Formula, Symmetry, Case, Functional, Remark, Result
LaPtSbO6, P312, -, MACE-MPA-0 (machine-learned potential), without LO-TO splitting, highest phonon wavenumber at q = 0 (without LO–TO splitting) 626 1/cm
Pd3In2S2, R-3m, -, PET-OMAD-S (machine-learned potential), -, mean atomic volume 18.4 Å^3/atom
BeHg2ZnTe4, R3m, "biaxial ε∥ = -1.2%, (10-10) plane", HSE, -, mean atomic volume 30.0 Å^3/atom
Pb5S2SeTe2, C2/m, -, GGA-PBEsol, doubtful, me* 0.12 m_0
Hf3SSeTe4, P3m1, -, r2SCAN+rVV10, without LO-TO splitting, highest phonon wavenumber at q = 0 (without LO–TO splitting) 272 1/cm
In6PAs3Sb2, P-4m2, -, PET-OMat-S (machine-learned potential), -, mean atomic volume 31.3 Å^3/atom
InAl3AsSb3, R3m, -, HSE, -, calculated smallest valence-to-conduction band gap at the same k-point 1.351 eV; mh* (harmonic average over directions) 0.189 m_0; Voigt–Reuss–Hill shear modulus 32.02 GPa; Young's modulus E in the Hill approximation 80.83 GPa; elastic stiffness c11 104.8 GPa; elastic stiffness c12 35.07 GPa
BaAsBS4, C2/m, -, r²SCAN, -, ΔEf -1.04 eV atom⁻¹